Simulation summary

Q: What does CHGNet 0.3.0 (machine-learned potential) give for Lu1 Ni7 O12 in Im-3, #204?
A: The wavenumber of the lowest-lying optical phonon at the Brillouin zone centre (negative if imaginary) is -68.85 cm-1.

Q: What does rVV10 give for C2H9N4O4As in Cc, #9 (under 0.5 GPa pressure)?
A: The wavenumber of the lowest-lying optical phonon at the Brillouin zone centre (negative if imaginary) is 36.48 cm-1.